Calculated properties

r²SCAN predicts that CoFe5 (space group P-3m1) has an electrons per atom (filled shells, Fe 3d) of 6.8, a band centre from the Fermi level (filled shells, Fe 3d) of -2.38 eV, an electrons per atom (filled shells, Co 3d) of 7.8 and a band centre from the Fermi level (filled shells, Co 3d) of -2.52 eV. r²SCAN predicts that ScMgZn10 (space group Pmmm) has an electrons per atom (filled shells, Sc 3d) of 2.3, a band centre from the Fermi level (filled shells, Sc 3d) of -1.56 eV, an electrons per atom (filled shells, Zn 3d) of 10 and a band centre from the Fermi level (filled shells, Zn 3d) of -7.97 eV.